Br$_{8}$Fe$_{2}$KMn (P1)
functional: hybrid DFT (HSE06)
calculated bandgap energy: 1.48 eV

Ag$_{3}$Cl$_{3}$F (Cmcm)
functional: r²SCAN+rVV10
calculated bandgap energy: 0.00 eV

C$_{8}$H$_{14}$INO$_{2}$Si (P2$_{1}$)
functional: hybrid DFT (HSE06)
calculated bandgap energy: 3.37 eV

Ga$_{3}$Mg$_{3}$Zn (C2/m)
functional: DFT (r2SCAN)
calculated bandgap energy: 0.00 eV

AgBrCdTe (R3m)
functional: hybrid DFT (HSE06)
calculated bandgap energy: 1.72 eV

BiNa$_{3}$Sc$_{2}$Te$_{6}$ (C2/m)
functional: r²SCAN+rVV10
calculated bandgap energy: 1.71 eV

I$_{4}$Li$_{2}$Sr (C2/m)
functional: hybrid DFT (HSE06)
calculated bandgap energy: 5.04 eV

NaCaHCl2 (P4/nmm)
functional: hybrid DFT (HSE06)
calculated bandgap energy: 5.28 eV

NbO2 (P21/c)
functional: hybrid DFT (HSE06)
calculated bandgap energy: 1.01 eV
measured: NbO2 (I41/a): band gap = 0.88 eV

N$_{3}$Sr$_{2}$Ta (C2/c)
functional: hybrid DFT (HSE06)
calculated bandgap energy: 3.52 eV

Sc2AlCrO6 (R3)
functional: hybrid DFT (HSE06)
calculated bandgap energy: 5.23 eV

C20H20Cl4I2N4 (P-1)
functional: r²SCAN+rVV10
calculated bandgap energy: 2.83 eV